r2SCAN gives amorphous Hf62Zr20Si18 oxide (remark: a learned potential made the glass) a static dielectric constant ε0 of 15.8.